Calculated properties

crystal; system; theory; remark; result
CH3NC(CH3)NCH(a) → CH3CNCH(a) + CH3N(a), CoSi2(110), Co/Si termination; -; harmonic transition-state theory on r2SCAN+rVV10//rev-vdW-DF2; the same calculation in rev-vdW-DF2 missed its lab check on barriers; "log10 of the forward rate constant in s⁻¹ (200 °C) 4.9; log10 of the forward rate constant in s⁻¹ (300 °C) 6.3; log10 of the forward rate constant in s⁻¹ (400 °C) 7.3; log10 of the backward rate constant in s⁻¹ (300 °C, per site at unit coverages) 1.1"
reaction Hf(NH3)Cp2* → Hf(NH2)Cp2* + H* on Hf/N-terminated HfN(100); -; harmonic transition-state theory on r2SCAN+rVV10//rev-vdW-DF2; "the same calculation in rev-vdW-DF2 missed its lab check on barriers; the barrier may be far too high, as the path may not begin at the reactant's lowest pose; DFT didn't follow the whole path"; "log10 of the forward rate constant in s⁻¹ (200 °C) -0.2; log10 of the forward rate constant in s⁻¹ (300 °C) 2.2; log10 of the forward rate constant in s⁻¹ (400 °C) 3.8; log10 of the backward rate constant in s⁻¹ (300 °C, per site at unit coverages) -12.2"
reaction Ni(acac)2* → Ni(CH3C(O)CC(CH3)O)(acac)* + H* on Al/Ni-terminated NiAl(110) precovered with 3.0 C2H5 per nm²; 1.64 nm² cell, acac: acetylacetonate; harmonic transition-state theory on rev-vdW-DF2; "this method missed its lab check on clean surfaces' barriers; may be too fast, as any rise to the separated fragments isn't counted"; "log10 of the forward rate constant in s⁻¹ (200 °C) -7.7; log10 of the forward rate constant in s⁻¹ (300 °C) -4.4; log10 of the forward rate constant in s⁻¹ (400 °C) -2.1"
reaction Ru(cymene)(tmm)* → Ru(tmm)* + cymene* on Ru(0001) precovered with 10.1 H per nm²; 1.59 nm² cell, cymene: p-cymene, tmm: trimethylenemethane; harmonic transition-state theory on r2SCAN+rVV10//rev-vdW-DF2; "the same calculation in rev-vdW-DF2 missed its lab check on clean surfaces' barriers; the search may have missed a lower arrangement of the layer; DFT didn't follow the whole path; may be too fast, as any rise to the separated fragments isn't counted"; "log10 of the forward rate constant in s⁻¹ (200 °C) 3.1; log10 of the forward rate constant in s⁻¹ (300 °C) 4.9; log10 of the forward rate constant in s⁻¹ (400 °C) 6.1"
reaction Rh(CH2CHCHCH2)(Cp)* + H* → Rh(CH2CHCHCH2)* + CpH* on Rh(111); -; harmonic transition-state theory on rev-vdW-DF2; "this method missed its lab check on barriers; an adsorbate's ring lies on the surface, and has nearly left its metal; the saddle is only one stage's, and another may be higher; a lower path, on which other bonds change too, may exist; DFT didn't follow the whole path"; "log10 of the forward rate constant in s⁻¹ (200 °C, per site at unit coverages) -3.3; log10 of the forward rate constant in s⁻¹ (300 °C, per site at unit coverages) -0.5; log10 of the forward rate constant in s⁻¹ (400 °C, per site at unit coverages) 1.4"
IrO(CH2CHCH2)(ads) → IrO(ads) + CH2CHCH2(ads) on Ir(100); -; harmonic transition-state theory on rev-vdW-DF2; "this method missed its lab check on barriers; DFT didn't follow the whole path"; "log10 of the forward rate constant in s⁻¹ (200 °C) 2.7; log10 of the forward rate constant in s⁻¹ (300 °C) 4.4; log10 of the forward rate constant in s⁻¹ (400 °C) 5.6; log10 of the backward rate constant in s⁻¹ (300 °C, per site at unit coverages) -4.3"
the reaction cyclo[CCHCH2CHCCHCH2CH]* → cyclo[CCCH2CHCCHCH2CH]* + H* on Pt(111); -; harmonic transition-state theory on RPBE//rev-vdW-DF2; -; "log10 of the forward rate constant in s⁻¹ (200 °C) 2.4; log10 of the forward rate constant in s⁻¹ (300 °C) 4.3; log10 of the forward rate constant in s⁻¹ (400 °C) 5.7; log10 of the backward rate constant in s⁻¹ (300 °C, per site at unit coverages) 5.7"
decomposition of *HCOOH to *HCO and *OH on CO-modified Mo(110) (CO coverage 10.7 nm⁻²); cell cross-section 1.12 nm^2; harmonic transition-state theory on r2SCAN+rVV10//rev-vdW-DF2; "the same calculation in rev-vdW-DF2 missed its lab check on clean surfaces' barriers; the barrier may be too high, as the path starts above the reactants' lowest state"; "log10 of the forward rate constant in s⁻¹ (200 °C) 5.5; log10 of the forward rate constant in s⁻¹ (300 °C) 6.8; log10 of the forward rate constant in s⁻¹ (400 °C) 7.7; log10 of the backward rate constant in s⁻¹ (300 °C, per site at unit coverages) -5.4"
RuCl2(CO)3(a) → RuCl2(CO)2(a) + CO(a), RuAl(110), Al/Ru termination; -; harmonic transition-state theory on r2SCAN+rVV10//rev-vdW-DF2; "the same calculation in rev-vdW-DF2 missed its lab check on barriers; the barrier may be too low, as DFT didn't follow the whole path; it probably has a faster way to split; the slab's lower magnetic state isn't used"; "log10 of the forward rate constant in s⁻¹ (200 °C) 9.5; log10 of the forward rate constant in s⁻¹ (300 °C) 10.1; log10 of the forward rate constant in s⁻¹ (400 °C) 10.6; log10 of the backward rate constant in s⁻¹ (300 °C, per site at unit coverages) 2.7; log10 of the reaction probability per collision from the gas (300 °C) 0.0"
CH3CH2CH2* dissociating to CH3CH2CH* + H* on Al/Cu-terminated η2-CuAl(001) (b < c < a); -; harmonic transition-state theory on optB88-vdW//rev-vdW-DF2; "the same calculation in rev-vdW-DF2 missed its lab check on barriers; the barrier may be too low, as DFT didn't follow the whole path"; "log10 of the forward rate constant in s⁻¹ (200 °C) -5.9; log10 of the forward rate constant in s⁻¹ (300 °C) -2.6; log10 of the forward rate constant in s⁻¹ (400 °C) -0.3; log10 of the backward rate constant in s⁻¹ (300 °C, per site at unit coverages) 0.4"
the reaction SiH3N(CH3)2* → SiH2N(CH3)2* + H* on Ni/Si-terminated NiSi(111) precovered with 8.6 CO per nm²; 1.16 nm² cell; harmonic transition-state theory on RPBE//rev-vdW-DF2; "the surface itself rearranges; the barrier may be too high, as the path starts above the reactants' lowest state; the layer rearranges into a higher form than its reference, and a lower one may exist; may be too fast, as any rise to the separated fragments isn't counted; the reactant is unbound in this method, so this means little"; "log10 of the forward rate constant in s⁻¹ (200 °C) -0.6; log10 of the forward rate constant in s⁻¹ (300 °C) 1.5; log10 of the forward rate constant in s⁻¹ (400 °C) 3.1"
the reaction C2H2* → CHC* + H* on Al/Ir-terminated IrAl(110) precovered with 15.6 Al per nm²; 1.02 nm² cell; harmonic transition-state theory on r2SCAN+rVV10//rev-vdW-DF2; the same calculation in rev-vdW-DF2 missed its lab check on clean surfaces' barriers; "log10 of the forward rate constant in s⁻¹ (200 °C) -4.6; log10 of the forward rate constant in s⁻¹ (300 °C) -1.5; log10 of the forward rate constant in s⁻¹ (400 °C) 0.7; log10 of the backward rate constant in s⁻¹ (300 °C, per site at unit coverages) 5.1; log10 of the reaction probability per collision from the gas (300 °C) 0.0"
PH3(ads) → PH2(ads) + H(ads) on Al-terminated Ni2Al3(10-11); -; harmonic transition-state theory on rev-vdW-DF2; this method missed its lab check on barriers; "log10 of the forward rate constant in s⁻¹ (200 °C) 9.3; log10 of the forward rate constant in s⁻¹ (300 °C) 9.8; log10 of the forward rate constant in s⁻¹ (400 °C) 10.2; log10 of the backward rate constant in s⁻¹ (300 °C, per site at unit coverages) 0.3; log10 of the reaction probability per collision from the gas (300 °C) -0.1"
reaction Mo(cyclo[CCHCHCHCH])(Cp)* → Mo(Cp)* + cyclo[CCHCHCHCH]* on Mo/Si-terminated tetragonal MoSi2(110); -; harmonic transition-state theory on RPBE//rev-vdW-DF2; "an adsorbate's ring lies on the surface, and has nearly left its metal; the saddle has no imaginary mode on a rigid slab"; "log10 of the forward rate constant in s⁻¹ (200 °C) 4.8; log10 of the forward rate constant in s⁻¹ (300 °C) 6.2; log10 of the forward rate constant in s⁻¹ (400 °C) 7.2"
COOH* → CO2* + H* step on a θ-CuAl2(101) slab with mixed Al/Cu termination; -; harmonic transition-state theory on optB88-vdW//rev-vdW-DF2; the same calculation in rev-vdW-DF2 missed its lab check on barriers; "log10 of the forward rate constant in s⁻¹ (200 °C) 5.6; log10 of the forward rate constant in s⁻¹ (300 °C) 6.9; log10 of the forward rate constant in s⁻¹ (400 °C) 7.9; log10 of the backward rate constant in s⁻¹ (300 °C, per site at unit coverages) 2.6"
detachment of the C(CHCH3)CHCHCHCH ring from Co(cyclo[C(CHCH3)CHCHCHCH])* on Co(0001), with both the ring and Co remaining adsorbed; -; harmonic transition-state theory on RPBE//rev-vdW-DF2; an adsorbate's ring lies on the surface, and has nearly left its metal; "log10 of the forward rate constant in s⁻¹ (200 °C) 8.7; log10 of the forward rate constant in s⁻¹ (300 °C) 9.3; log10 of the forward rate constant in s⁻¹ (400 °C) 9.8"
Si2H6* → SiH3SiH2* + H* on the Si-terminated NbSi2(10-12) surface with 3.9 N(CH3)2/nm² preadsorbed; cell cross-section 1.53 nm^2; harmonic transition-state theory on rev-vdW-DF2; "this method missed its lab check on clean surfaces' barriers; the layer rearranges into a higher form than its reference, and a lower one may exist; an adsorbed state may be short-lived"; "log10 of the forward rate constant in s⁻¹ (200 °C) 13.0; log10 of the forward rate constant in s⁻¹ (300 °C) 13.0; log10 of the forward rate constant in s⁻¹ (400 °C) 13.0"